compound	symmetry	system	theory	substitution energy [eV]
In₄GaAs₂Sb₃	Cm, #8	Zn_In center (site 3 of 4), on 1 of 12 sublattice sites	PET-MAD-S 1.6+D3(BJ) (machine-learned potential)	0.28